DFT results

Within r2SCAN meta-GGA, MgCdZnO3 [P-3m1, No. 164] is found to have a calculated band gap of 1.71 eV.
Within PET-OMat-S (machine-learned potential), In4AlNSb4 [R3m, No. 160] is found to have a lowest optical phonon at the zone centre (negative if imaginary) of 23.62 cm⁻¹.
Within PBEsol on HSE06 bands + SOC, InN (indium mononitride) is found to have an electron mobility at 300 K (mean over directions) of 6129 cm²/(V s), an electron mobility at 300 K (in the basal plane) of 6300 cm²/(V s), an electron mobility at 300 K (along c) of 5786 cm²/(V s), an electron mobility at 300 K (in the strained plane, on average) of 6043 cm²/(V s), an electron mobility at 300 K (normal to the strained plane) of 6300 cm²/(V s) and a hole mobility at 300 K (mean over directions) of 54.79 cm²/(V s). In the lab, it shows an electron mobility of 3200 cm²/(V s) (wurtzite), an electron mobility of 3200 cm²/(V s) (wurtzite, 298 K, low doping) and a hole mobility of 30 cm²/(V s) (wurtzite, 300 K).
Ga2Al3P5 [I-4m2] (on the lattice of Ga2Al3As5) was studied in r2SCAN meta-GGA, where its mean distance to the nearest neighbour equals 2.456 Å and its mean distance from the P site to its 4 nearest neighbours equals 2.457 Å.
Within SevenNet-l3i5 (machine-learned potential), Fe2PtPd [P4/mmm, No. 123] is found to have a volume of 14.0 Å³/atom.
Within PET-MAD-S 1.6+D3(BJ) (machine-learned potential), In3GaAl2P6 [P3m1] is found to have an elastic constant C44 of 30.53 GPa, a Poisson's ratio (Hill average) of 0.284, a Vickers hardness (empirical estimate) of 5.667 GPa, a longitudinal speed of sound in a polycrystal of 5.590 km/s, a transverse speed of sound in a polycrystal of 3.068 km/s and an elastic Debye temperature of 359.7 K.
Hf2WIn [P4/mmm, No. 123] was studied in vdW-DF3-opt2, where its density of states within about 0.2 eV of the Fermi level equals 0.522 states/eV per atom and its mean Fermi velocity equals 4.551 10⁵ m/s.
Within PET-MAD-S 1.6 (machine-learned potential), FrRb2TaO4 [I-42m, No. 121] (-2% biaxial strain in the (001) plane) is found to have a volume of 23.8 Å³/atom.
Within DFT (PBEsol), LiAuPbTe2 [P2/c, No. 13] is found to have a hole mass (harmonic mean over directions) of 0.374 m_e, a shear modulus (Hill average) of 9.64 GPa, a Young's modulus (Hill average) of 25.97 GPa, a highest zone-centre vibration of the computed cell of 252.1 cm⁻¹, a Poisson's ratio (Hill average) of 0.347 and a longitudinal speed of sound in a polycrystal of 2.296 km/s.
SrSnF6 [R-3, No. 148] was studied in HSE06 hybrid DFT, where its lowest optical phonon at the zone centre (negative if imaginary) equals 22.29 cm⁻¹.
HfZr2PbO8 [I-42m] (at 5 GPa) was studied in r2SCAN meta-GGA (remark: without LO-TO splitting), where its top optical phonon equals 698 cm-1.
AgCuTl2S4 [I-42m, No. 121] (+1.2% biaxial strain in the (001) plane) was studied in r2SCAN meta-GGA (remark: without LO-TO splitting), where its top optical phonon equals 287 cm-1.